Calculated properties

We ran r2SCAN molecular dynamics on one impact of a neutral 25 eV F atom on clean TiN(100) surface (incident along the normal, aimed at a point 0.1 Å from the highest Ti atom, on a line that passes 0.10 Å from Ti 0.2 Å below the top and 0.10 Å from N 2.2 Å below the top, slab at 0 K, depths below the host's highest atom, negative above it) (remark: one trajectory, not a mean) and found that its depth coordinate of the projectile at time 0.5 fs is -2.91 Å, its depth coordinate of the projectile at time 4.2 fs is -2.28 Å, its depth coordinate of the projectile at time 7.9 fs is -1.65 Å, its depth coordinate of the projectile at time 12.5 fs is -0.95 Å, its depth coordinate of the projectile at time 13.3 fs is -0.90 Å and its depth coordinate of the projectile at time 21.5 fs is -1.47 Å. We ran r2SCAN molecular dynamics on one impact of a neutral 25 eV He atom on bare W(100) (incident along the normal, on a line that passes 1.45 Å from W at the top and 1.35 Å from W 1.5 Å below the top, slab at 0 K, depths below the host's highest atom, negative above it) (remark: one trajectory, not a mean) and found that its depth coordinate of the projectile at time 0.4 fs is -3.17 Å, its depth coordinate of the projectile at time 2.2 fs is -2.52 Å, its depth coordinate of the projectile at time 4.1 fs is -1.87 Å, its depth coordinate of the projectile at time 6 fs is -1.22 Å, its depth coordinate of the projectile at time 8 fs is -0.57 Å and its depth coordinate of the projectile at time 10 fs is 0.07 Å. We ran r2SCAN molecular dynamics on one impact of a neutral 50 eV Ar atom on chlorinated monoclinic HfO2(-111), with 2.3 terminal Cl and 6.9 bridging Cl per nm² (incident along the normal, on a line that passes 0.48 Å from Cl 1.1 Å above the top and 1.72 Å from Hf 0.6 Å below the top, slab at 0 K, depths below the host's highest atom, negative above it) (remark: one trajectory, not a mean) and found that its depth coordinate of the projectile at time 0.8 fs is -4.77 Å, its depth coordinate of the projectile at time 5 fs is -4.12 Å, its depth coordinate of the projectile at time 9.2 fs is -3.47 Å, its depth coordinate of the projectile at time 13.5 fs is -2.82 Å, its depth coordinate of the projectile at time 18.6 fs is -2.20 Å and its depth coordinate of the projectile at time 27.7 fs is -1.71 Å. When one impact of a neutral 25 eV H atom on ML WSe2 (incident along the normal, aimed at a point 0.1 Å from the highest W atom, on a line that passes 1.84 Å from Se at the top and 1.87 Å from Se at the top, slab at 0 K, depths below the host's highest atom, negative above it) is calculated with r2SCAN molecular dynamics (remark: one trajectory, not a mean), the depth coordinate of the projectile at time 0.1 fs is -2.56 Å, the depth coordinate of the projectile at time 1 fs is -1.93 Å, the depth coordinate of the projectile at time 1.9 fs is -1.30 Å, the depth coordinate of the projectile at time 2.9 fs is -0.67 Å, the depth coordinate of the projectile at time 3.8 fs is -0.04 Å and the depth coordinate of the projectile at time 4.7 fs is 0.58 Å. When one impact of a neutral 25 eV H atom on amorphous SiO2 with fluorine, reconstructed (incident along the normal, on a line that passes 0.56 Å from F 1.4 Å below the top and 0.92 Å from Si 2.3 Å below the top, slab at 0 K, depths below the host's highest atom, negative above it) is calculated with r2SCAN molecular dynamics (remark: one trajectory, not a mean; a learned potential made the glass), the depth coordinate of the projectile at time 6.2 fs is 1.96 Å, the depth coordinate of the projectile at time 7.2 fs is 2.22 Å, the depth coordinate of the projectile at time 19.7 fs is 3.42 Å, the depth coordinate of the projectile at time 26.8 fs is 2.97 Å, the depth coordinate of the projectile at time 33 fs is 1.18 Å and the depth coordinate of the projectile at time 50.6 fs is 0.68 Å. We ran r2SCAN molecular dynamics on one impact of a neutral 25 eV Ar atom on freestanding monolayer h-BN (incident along the normal, aimed at a point 0.1 Å from the highest B atom, on a line that passes 0.10 Å from B at the top and 1.38 Å from N at the top, slab at 0 K, depths below the host's highest atom, negative above it) (remark: one trajectory, not a mean) and found that its depth coordinate of the projectile at time 72.9 fs is -1.30 Å and its depth coordinate of the projectile at time 107.4 fs is -1.94 Å. We ran r2SCAN molecular dynamics on one impact of a neutral 50 eV Ar atom on freestanding graphene (incident at 75° from the normal, on a line that passes 1.77 Å from C at the top and 1.39 Å from C at the top, slab at 0 K, depths below the host's highest atom, negative above it) (remark: one trajectory, not a mean) and found that its depth coordinate of the projectile at time 25.9 fs is -2.49 Å, its depth coordinate of the projectile at time 30.1 fs is -2.34 Å, its depth coordinate of the projectile at time 50.7 fs is -1.94 Å, its depth coordinate of the projectile at time 69.2 fs is -2.20 Å, its depth coordinate of the projectile at time 91.2 fs is -2.93 Å and its depth coordinate of the projectile at time 113.1 fs is -3.73 Å. We ran r2SCAN molecular dynamics on one impact of a neutral 25 eV Kr atom on (2×1) O overlayer of 0.5 ML coverage on Mo(110), O in threefold hollows (incident along the normal, on a line that passes 0.97 Å from Mo 0.1 Å below the top and 1.70 Å from Mo at the top, slab at 0 K, depths below the host's highest atom, negative above it) (remark: one trajectory, not a mean) and found that its depth coordinate of the projectile at time 54.9 fs is -0.96 Å, its depth coordinate of the projectile at time 87.9 fs is -1.27 Å, its depth coordinate of the projectile at time 114.9 fs is -1.83 Å, its depth coordinate of the projectile at time 141.9 fs is -2.45 Å, its depth coordinate of the projectile at time 189.9 fs is -3.61 Å and its depth coordinate of the projectile at time 213.9 fs is -4.19 Å. We ran r2SCAN molecular dynamics on one impact of a neutral 15 eV Ar atom on initially adsorbate-free p(2×2) asymmetric-dimer Si(100) slab with Cl added at an areal density of 10.2 nm⁻² (incident along the normal, aimed at a point 0.1 Å from the highest atom, which is Cl, on a line that passes 0.10 Å from Cl 1.0 Å above the top and 1.68 Å from Si at the top, slab at 0 K, depths below the host's highest atom, negative above it) (remark: one trajectory, not a mean) and found that its depth coordinate of the projectile at time 107.2 fs is -2.39 Å, its depth coordinate of the projectile at time 149.2 fs is -2.44 Å, its depth coordinate of the projectile at time 233.2 fs is -2.56 Å, its depth coordinate of the projectile at time 359.2 fs is -2.72 Å, its depth coordinate of the projectile at time 485.2 fs is -2.87 Å and its depth coordinate of the projectile at time 569.2 fs is -2.98 Å. When one impact of a neutral 35 eV Ar atom on p(2×2) buckled-dimer model of the bare Si0.5Ge0.5(100) surface (incident along the normal, aimed at a point 0.1 Å from the highest Si atom, on a line that passes 0.10 Å from Si 0.9 Å below the top and 1.97 Å from Ge 3.1 Å below the top, slab at 0 K, at the moment of the greatest force on the projectile) is calculated with r2SCAN molecular dynamics (remark: the slab is thin for this impact; one trajectory, not a mean), the projectile depth coordinate measured from the host's highest atom (positive into the solid) is -0.32 Å.